Computed values

Compound & Symmetry & Case & Method & Result & measured \\
\hline
MgAl2Ti3O10 & #38 & - & DFT-HSE06 & theoretical band gap 4.5 eV & - \\
Th2Sn5N2(001) & #139 & alternative termination & r²SCAN+rVV10 & γ_surf 0.3 J/m^2 & - \\
boron oxide-II & - & - & r²SCAN+rVV10 & mass per unit volume 3.14 g/cc; energy above the convex hull of competing phases 9 meV atom⁻¹; cohesion energy 6.76 eV per atom & density = 3.11 g/cm³ (B2O3-II); B2O3 (phase not stated): cohesive energy = 6.5206 eV per atom (298.15 K, enthalpy of atomisation at 298 K) \\
SmNiP & P63/mmc & (0001) surface, no spin & DFT-r2SCAN & workfunction 2.4 eV & - \\